First-principles data

zirconium disilicide (Cmcm, No. 63), freestanding [001]-oriented nanowire, 0.42 nm in diameter,, one 3-atom ZrSi2 unit per period, alternative magnetic configuration with atomic moments totaling 0.47 μB, the largest 0.45 μB; RPBE on rescaled r2SCAN geometries; E − E_ref per 3-atom cell (ref. = spin state with local moments up to 0.73 μB and a summed moment of 0.73 μB) 0.027 eV